We ran r2SCAN on one N atom replacing one O atom in a-InGaZnO<sub>4</sub> at a reduced density of 5.24 g/cm³ (O site originally coordinated by Ga (1.87 Å) and two In (2.11, 2.15 Å), E<sub>F</sub> at the CBM, referenced to ½N<sub>2</sub> and ½O<sub>2</sub>) (remark: a learned potential made the glass; not checked against measurements, and a related check on crystals missed; one site in one model) and found that its defect formation energy E^f[X^q] for q = +1 is 5.51 eV and its defect formation energy E^f[X^q] for q = -1 is 3.60 eV.
We ran RPBE//rev-vdW-DF2 on Al(hfac) adsorbed on Rh(111) (hfac: hexafluoroacetylacetonate) (remark: the same calculation in rev-vdW-DF2 missed its lab check) and found that its E<sub>form</sub> (ref. Al(s), H<sub>2</sub>O(g), CH<sub>4</sub>(g), HF(g), H<sub>2</sub>(g)) is 9.78 eV.
When atomic C adsorbed on Si-terminated Mo3Si(110) is calculated with rev-vdW-DF2 (remark: this method missed its lab check), the formation energy referenced to gas-phase CH<sub>4</sub> and H<sub>2</sub> is 2.40 eV.
When SiH<sub>2</sub>F* on Ir(111) is calculated with rev-vdW-DF2 (remark: this method missed its lab check), the E<sub>form</sub> (ref. HF(g), SiH<sub>4</sub>(g), H<sub>2</sub>(g)) is -2.34 eV.
We ran r2SCAN on the fluorine-on-oxygen substitutional defect in amorphous indium-gallium-zinc oxide (In:Ga:Zn molar ratio of 1:1:4) (O site, pre-defect bonds 1.97/1.97 Å to Zn and 2.08/2.48 Å to In, E<sub>F</sub> = E<sub>C</sub>, vs. ½F<sub>2</sub> and ½O<sub>2</sub>) (remark: a learned potential made the glass; not checked against measurements; one site in one model) and found that its defect formation energy E^f[X^q] for q = +1 is -1.46 eV.
When cyclo[CCHCHCHCH] adsorbed on Al-terminated Al3Ti(110) is calculated with r²SCAN+rVV10//rev-vdW-DF2 (remark: the same calculation in rev-vdW-DF2 missed its lab check), the formation energy referenced to gas-phase CH<sub>4</sub> and H<sub>2</sub> is 6.61 eV.
When Ti(HN(CH3)2)(N(CH3)2)(NH2) adsorbed on N/Ti-terminated TiN(100) is calculated with rev-vdW-DF2 (remark: this method missed its lab check), the reaction energy to form it from solid titanium and gaseous CH<sub>4</sub>, NH<sub>3</sub> and H<sub>2</sub> is 0.83 eV.
We ran r2SCAN on an O vacancy near the interface of amorphous ZrO2 on amorphous Al2O3 (4.2 Å into the amorphous ZrO2 from interface 1, at a site bonded to 3 Zr, Fermi level at the VBM of amorphous ZrO2, against O2 molecules) (remark: one site in one model; not checked against measurements) and found that its E^f (q = +1) is 2.83 eV, its E^f (q = 0) is 6.42 eV and its E^f (q = -1) is 10.32 eV.
We ran rev-vdW-DF2 on CH2OH adsorbed on Ru(0001) precovered with 1.3 (EtCp) per nm² (1.59 nm² cell) (remark: this method missed its lab check on clean surfaces) and found that its E<sub>form</sub> (ref. CH<sub>4</sub>(g), H<sub>2</sub>O(g), H<sub>2</sub>(g)) is 0.85 eV.
We ran r2SCAN on interstitial F in amorphous In-Ga-Zn oxide (In:Ga:Zn = 4:1:1) (at a site where it rests at charge -1 as a fluoride ion, with F bonded to In at 2.18 Å, In at 2.20 Å, Zn at 2.23 Å, Fermi level at the conduction band minimum, against ½F2) (remark: a learned potential made the glass; not checked against measurements; one site in one model) and found that its defect formation energy E^f[X^q] for q = -1 is -3.11 eV.
We ran HSE06 on N-doped amorphous In-Ga-O (one N_O, In:Ga = 2:1) (site-averaged (n = 6), defect anion environment 2 In + 1 Ga, E<sub>F</sub> at the conduction band minimum, reference states ½N<sub>2</sub> and ½O<sub>2</sub>) (remark: a learned potential made the glass; not checked against measurements, and a related check on crystals missed; a single hole may be bound too weakly) and found that its defect formation energy E^f[X^q] for q = 0 is 4.66 eV.
We ran optB88-vdW//rev-vdW-DF2 on adsorbed CH<sub>3</sub>NCH<sub>2</sub>CHN(CH<sub>3</sub>)CH<sub>3</sub> on Ni/Si-terminated NiSi(111) (remark: the same calculation in rev-vdW-DF2 missed its lab check) and found that its E<sub>form</sub> (ref. CH<sub>4</sub>(g), NH<sub>3</sub>(g), H<sub>2</sub>(g)) is 3.08 eV.